C6H6ClNO2 [P21/c] by r2SCAN+rVV10 → mean Bader basin volume (C) 8.9 Å³, mean Bader basin volume (H) 5.8 Å³, mean Bader basin volume (O) 15.7 Å³, mean Bader basin volume (N) 13.1 Å³, mean Bader basin volume (Cl) 30.2 Å³
Na3Tl(PO4)2 [C2/m] by r2SCAN → mean Bader basin volume (Na) 8.3 Å³, mean Bader basin volume (Tl) 15.3 Å³, mean Bader basin volume (P) 2.9 Å³, mean Bader basin volume (O) 15.5 Å³
Ba2H3I [P-3m1] by r2SCAN → mean Bader basin volume (Ba) 27.2 Å³, mean Bader basin volume (H) 12.8 Å³, mean Bader basin volume (I) 49.7 Å³
Mg4IrAu2 [R-3m] by r2SCAN → mean Bader basin volume (Mg) 6.1 Å³, mean Bader basin volume (Ir) 28.6 Å³, mean Bader basin volume (Au) 37.2 Å³